Calculated properties

Li-La-Ag compound LiLaAg₂ (P4/mmm), +1.6% [110] uniaxial strain; DFT (PBE); density of states N(E) averaged over approximately E_F ± 0.2 eV: 0.686 states/eV per atom; average v_F: 4.999 10⁵ m/s; E(ε) − E(0): 0.328 meV atom⁻¹; uniaxial stress (+ tensile, − compressive): 0.340 GPa
2H-SnS2 (P-3m1); SevenNet-l3i5+D3(BJ) (machine-learned potential); formation energy from the elements: -0.54 eV/atom [expt.: formation enthalpy -154 kJ/mol (298 K)]
MgCd₂S₂Se (P3m1); DFT-LDA; calculated smallest direct gap: 1.251 eV
SnSiO4 (Cmmm), -1% biaxial strain in the (010) plane; rigid-ion Morse (force field); lowest zone-centre optic mode frequency (negative when imaginary): -197.8 cm-1